Calculated properties

1. ecandrewsite (TiZnO3): HSE06 hybrid DFT computed least direct gap 4.79 eV [measured: band gap = 3.06 eV]
2. NiFeY [#129]: GGA-PBE largest atomic moment 2.41 μB, magnetisation 0.52 T, size of the spin polarisation at Fermi level 61 %, lead of parallel spins over the best other order 7 meV per magnetic atom